First-principles data

Task: estimate the RPBE on r²SCAN geometries result for Y on Si's site in MoSi2 [I4/mmm] (remark: not checked against measurements; may not be converged with the cell's size).
Answer: dissolution energy of Y with elemental bulk Y and Si as reference states 2.99 eV

Q: What does PBEsol on r²SCAN geometries give for an added Ge atom in a-Zr₂Al₂O₇ (charge +3, Fermi level at the gap centre, ⟨lowest-energy site⟩ averaged over the simulation cells) (remark: not checked against measurements; a learned potential made the glass)?
A: The incorporation energy with respect to bulk Ge is 1.76 eV and the solution energy with a gas-phase Ge atom as reference is -2.39 eV.

Task: estimate the PBEsol on r²SCAN geometries result for Feᵢ in hafnium diboride (HfB₂) [P6/mmm] (remark: not checked against measurements; may not be converged with the cell's size; a moment differs between the k-meshes; it pushes an atom of B off its site).
Answer: heat of solution of Fe from bulk iron 7.61 eV

Q: What does RPBE on r²SCAN geometries give for vanadium in an interstitial position in trimolybdenum silicide (Mo₃Si) [Pm3̄n] (remark: not checked against measurements)?
A: The heat of solution of V from bulk vanadium is 5.91 eV.

Task: estimate the RPBE on r²SCAN geometries result for Sc_Ti in dititanium nitride (Ti₂N) [P4₂/mnm] (remark: not checked against measurements).
Answer: dissolution energy of Sc with elemental bulk Sc and Ti as reference states 0.45 eV

Task: estimate the r2SCAN meta-GGA result for Mnᵢ in titanium carbosilicide (Ti₃SiC₂) [P6₃/mmc] (remark: not checked against measurements).
Answer: heat of solution of Mn from bulk manganese 1.38 eV

Task: estimate the r²SCAN+rVV10 result for one H2O molecule in La₂Si₂O₇ glass (most stable site in a single supercell, center 2.14 Å from the nearest unperturbed host atom, shortest guest–host distance d(H–O) = 1.52 Å) (remark: not checked against measurements; a learned potential made the glass; bonds of the glass change; for the intact gas, which may also react with the glass; a lower site may be missing).
Answer: incorporation energy E_inc (free-gas reference, negative means bound) -0.98 eV and vibrational zero-point contribution to the solution energy E_sol 0.11 eV

Task: estimate the DD-PBE0 on r²SCAN geometries result for an added Mo atom in a-As₂Se₃ (charge +5, Fermi level at the gap centre, ⟨lowest-energy site⟩ averaged over the simulation cells) (remark: not checked against measurements; a learned potential made the glass; the guest binds to a flaw of the glass in some cells).
Answer: solution energy with a gas-phase Mo atom as reference -2.02 eV

Task: estimate the PBEsol on r²SCAN geometries result for Ag_Al in Ni₂Al₃ [P3̄m1] (lowest of the nonequivalent sites, elemental-reference or zero-vacancy-energy bounds for the rich limits, equilibrium with other compounds disregarded) (remark: not checked against measurements).
Answer: Ag impurity formation energy in the Ni-rich limit, referenced to bulk Ag 0.54 eV and Ag impurity formation energy in the Al-rich limit, referenced to bulk Ag 1.58 eV

Task: estimate the r2SCAN meta-GGA result for an added Ru atom in a-Ge₂As₃Se₅ (charge +2, Fermi level at the gap centre, ⟨lowest-energy site⟩ averaged over the simulation cells) (remark: not checked against measurements; a learned potential made the glass; the guest binds to a flaw of the glass in some cells; the glass settled further in some cells).
Answer: incorporation energy with respect to bulk Ru 1.15 eV and solution energy with a gas-phase Ru atom as reference -5.12 eV

Q: What does RPBE on rescaled r²SCAN geometries give for Fᵢ in divanadium nitride (V₂N) [P3̄1m] (F incorporated from HF with loss of H₂, at its preferred site coordinated to 6 V and 8 N) (remark: not checked against measurements)?
A: The solution energy E_sol excluding zero-point energy is 2.82 eV and the ZPE-corrected solution energy (ZPE from r2SCAN) is 2.77 eV.

Task: estimate the optB86b-vdW on r²SCAN geometries result for Ni_Mo in Mo₃Al [Pm3̄n] (element-rich limits at μ_i = μ_i(pure element) or where a vacancy formation energy reaches zero, other compounds neglected) (remark: not checked against measurements).
Answer: Ni impurity formation energy in the Mo-rich limit, referenced to bulk Ni 1.10 eV and Ni impurity formation energy in the Al-rich limit, referenced to bulk Ni 0.80 eV